compound  space group  case  theory  remark  result  measured
SnCaLi2Te2Se2  Fmm2  -  TM  -  orientationally averaged effective hole mass (harmonic average) 0.579 m_0  -
CuYOSe  P4/nmm  -  DFT-HSE06  -  volume per atom 16.4 Å³/atom  -
CaSr2BN3  P4/mmm  -  BEEF-vdW  -  volume per atom 17.1 Å³/atom  -
GeSnS3Te  P3m1  (0001) plane strained biaxially by -1%  HSE06+D3(BJ)  -  calculated electronic band gap 0.00 eV  -
cotunnite HfO2  -  -1% axial strain in the [010] direction  DFT-PBEsol  -  ε_s 25.3  HfO2 (phase not stated): static permittivity 25 (gate dielectric)
AuAgSr2O4  C2/m  (100) plane strained biaxially by -0.5%  DFT-r2SCAN  -  strain energy E_s 0.333 meV per atom; ⟨σ_∥⟩ (tension positive) -0.675 GPa  -
Ac2SeSBr2  P-4m2  (001) plane strained biaxially by +0.5%  DFT-r2SCAN  -  cell parameter a 5.223 angstrom; lattice parameter c 7.388 angstrom; mass density 5.973 g/cm³; average nearest-neighbor distance 3.150 angstrom; min. Br–1NN distance 3.385 angstrom; maximum first-shell Br–neighbour separation r_max 3.694 angstrom  -
Zn5CaO6  P31m  -  DFT-r2SCAN  doubtful: two programs disagree under PBEsol  κ_L,c(300 K) 13.94 W/(m·K)  -
Cu3FeC6N6  P-31m  -  DFT-r2SCAN  doubtful: the run may have ended in a false, metastable or unconverged electronic or spin state  calculated electronic band gap 0.00 eV  -
Ni2Rh2AsP  P4mm  -  DFT-r2SCAN  -  cell parameter a 3.535 angstrom; lattice parameter c 5.991 angstrom; mass density 9.520 g/cm³; average nearest-neighbor distance 2.289 angstrom  -
ZrInNaSe3  P21/m  -  DFT-r2SCAN  -  mass density 5.005 g/cm³; average nearest-neighbor distance 2.767 angstrom; cell parameter a 7.926 angstrom; unit cell dimension b 3.920 angstrom; lattice parameter c 9.995 angstrom; β (conventional cell) 95.39 °  -
delafossite CoPdO2  R-3m  +1.5% [0001] uniaxial strain, lateral dimensions fixed  LAK  -  electronic density of states near the Fermi level (within about 0.2 eV) 0.135 states/eV per atom  -
HgTe  Pnma  -  r2SCAN+D3(BJ)  -  maximum phonon frequency at Γ (simulation cell) 153.7 1/cm  -
IrMo2Ti  F-43m  lattice parameters set to TiMo2Al values  DFT (LDA)  -  electronic density of states near the Fermi level (within about 0.2 eV) 0.839 states/eV per atom; mean magnitude of the group velocity on the Fermi surface 3.267 10⁵ m/s  -
Ir4Ni  R-3m  -2% biaxial strain in the (0001) plane  DFT-r2SCAN  -  ε_zz (z normal to the (0001) plane) 1.194 %  -
PtPd3Ti2Zr2Si4  Fmm2  -  DFT-HSE06  -  average nearest-neighbor distance around Pd (CN = 8) 2.577 angstrom  -